Computed values

Calculations on Ni(111) with adsorbed CCHCHCHCO with rev-vdW-DF2 (remark: this method missed its lab check) yield a formation energy (against CH4(g), H2O(g) and H2(g)) of 5.70 eV. Calculations on the aqueous oxidation of the Si-H bond of Si(GeH3)(SiH3)2-H (a cluster model of SiGe) by peracetic acid (3 further explicit waters, etchant at 1 mol/L, one-step oxidation) with ωB97M-V/C-PCM//B3LYP-D4 (remark: this method missed its lab check; the change with temperature is unreliable; B3LYP-D4 and ωB97M-V disagree, so the saddle may be misplaced; probably too high, as this functional overestimates saddles with a long O-O bond) yield a log10 of the Eyring rate per bond in s⁻¹ (80 °C, 1 mol/L of etchant) of -11.8.